Crystal & Case & Theory & Remark & Charge state with the lowest formation energy at every Fermi level in the Si$_{0.75}$Ge$_{0.25}$ gap [e] \\
\hline
Si dangling bond (backed by two Si and one Ge) with added F near the interface of HfO2/SiO2 on Si0.75Ge0.25(001) strained to Si & 0.5 Å inside Si$_{0.75}$Ge$_{0.25}$ from interface 1, the top Si$_{0.75}$Ge$_{0.25}$ (001) surface capped by SiO$_2$ & DFT-r2SCAN & one site in one model; shallow levels aren't counted; a lower structure may be missing & 0.00 \\
an O dangling bond (backed by one Si) near the interface of SiO2 on Si0.75Ge0.25(001) strained to Si & 5.4 Å into the amorphous SiO2 from interface 1 & HISS & one site in one model; shallow levels aren't counted & -1 \\